With PBE, we obtain for CeLuIr4Si4 (P4/mmm) a crystallographic density Dx of 11.93 g/cc, a decomposition energy (negative if stable) of 5 meV per atom, an E_coh of 6.64 eV/atom and a Fermi-level density of states of 0.71 per eV per atom. Calculations on Mo2O5 (Fddd) with r²SCAN+U yield a crystallographic density Dx of 4.28 g/cc and a decomposition energy (negative if stable) of 117 meV per atom. Calculations on TlVCl3 (Pnma) with r²SCAN+U yield a crystallographic density Dx of 4.71 g/cc and a decomposition energy (negative if stable) of -16 meV per atom. With r²SCAN+U, we obtain for Na2MnBr4 (Cmmm) a crystallographic density Dx of 3.47 g/cc and a decomposition energy (negative if stable) of 3 meV per atom. With r2SCAN, we obtain for RbMn2I3Br2 (C2) a crystallographic density Dx of 3.72 g/cc, a decomposition energy (negative if stable) of 47 meV per atom and an E_coh of 2.87 eV/atom. Calculations on Y2RhAs (Cmcm) with PBE yield a crystallographic density Dx of 6.34 g/cc, a decomposition energy (negative if stable) of 113 meV per atom, an E_coh of 5.36 eV/atom and a Fermi-level density of states of 0.21 per eV per atom. Calculations on Na8SnO6 (R-3) with r²SCAN+rVV10 yield a crystallographic density Dx of 3.54 g/cc, a decomposition energy (negative if stable) of 51 meV per atom and an E_coh of 3.55 eV/atom. Calculations on Cu2GeTe3 (Imm2) with r²SCAN+rVV10 yield a crystallographic density Dx of 6.11 g/cc, a decomposition energy (negative if stable) of 15 meV per atom, an E_coh of 3.40 eV/atom and a Fermi-level density of states of 0.15 per eV per atom. Measurements on Cu2GeTe3 (phase not stated) find a density of 5.92 g/cm³. With r²SCAN+rVV10, we obtain for CsHg2GaS4 (I-42m) a crystallographic density Dx of 5.93 g/cc, a decomposition energy (negative if stable) of 127 meV per atom and an E_coh of 2.84 eV/atom. With r²SCAN+rVV10, we obtain for Ba2PbSn2S5 (P-1) a crystallographic density Dx of 5.30 g/cc and an E_coh of 4.31 eV/atom. Calculations on CaCd2As2 (P-3m1) with r2SCAN yield a crystallographic density Dx of 5.69 g/cc, a decomposition energy (negative if stable) of -86 meV per atom and an E_coh of 2.74 eV/atom. In the lab, it shows a density of 5.74 g/cm³ (CaAl2Si2 type, X-ray density, X-ray diffraction). Calculations on Cs2Pt (P6_3/mmc) with PBE yield a crystallographic density Dx of 6.33 g/cc, a decomposition energy (negative if stable) of 58 meV per atom and an E_coh of 2.31 eV/atom. Calculations on Rb3BO3 (Cmcm) with PBE yield a crystallographic density Dx of 3.34 g/cc and an E_coh of 4.39 eV/atom. With r2SCAN, we obtain for LuRu3SiB (P6/mmm) a crystallographic density Dx of 10.02 g/cc, a decomposition energy (negative if stable) of 58 meV per atom, an E_coh of 6.26 eV/atom and a Fermi-level density of states of 0.78 per eV per atom. With r2SCAN, we obtain for Na2TlInF6 (Pc) a crystallographic density Dx of 5.32 g/cc, a decomposition energy (negative if stable) of 23 meV per atom and an E_coh of 3.92 eV/atom. With r²SCAN+U, we obtain for Ba2TiMoO6 (I4/mmm) a crystallographic density Dx of 6.47 g/cc.